First-principles data

r2SCAN meta-GGA gives triclinic zinc molybdate a mean Bader effective charge QB of Zn of 1.46 e, a mean Bader effective charge QB of Mo of 2.75 e and a mean Bader effective charge QB of O of -1.05 e.
r2SCAN meta-GGA predicts that Mn2AgZn9 (P4/mmm) has an average QTAIM atomic volume of Mn of 12.8 Å3, an average QTAIM atomic volume of Ag of 17.7 Å3 and an average QTAIM atomic volume of Zn of 14.1 Å3.
r2SCAN+rVV10 gives Ag2In2TeSe3 (C2) a Te 5s-band center vs. VBM (occupied states) of -11.09 eV, a per-atom electron population of the occupied Te(5p) states of 4.5, a Te 5p-band center vs. VBM (occupied states) of -2.44 eV, a per-atom electron population of the occupied Se(4p) states of 4.7 and a Se 4p-band center vs. VBM (occupied states) of -2.91 eV.
r2SCAN meta-GGA predicts that Ir2Zn11 (I-43m) has a 11 component of the elastic stiffness tensor in Voigt notation of 214 GPa, a 12 component of the elastic stiffness tensor in Voigt notation of 77.9 GPa and a 44 component of the elastic stiffness tensor in Voigt notation of 45.3 GPa.
r2SCAN meta-GGA gives RbNa(BF4)2 (R-3m) an average QTAIM atomic volume of Rb of 24.6 Å3, an average QTAIM atomic volume of Na of 8.6 Å3, an average QTAIM atomic volume of B of 1.0 Å3 and an average QTAIM atomic volume of F of 14.7 Å3.
r2SCAN meta-GGA gives PdTe (R3m) a DOS at EF of 0.42 per eV per atom.
r2SCAN+U gives BiCu2O3 (C2/m) a spin polarization of the current of 100 %.
r2SCAN meta-GGA gives Sc2Rh3In (P4/mmm) a per-atom electron population of the occupied In(5p) states of 2.1 and a mean energy of the filled indium 5p states measured from the Fermi level of -3.85 eV.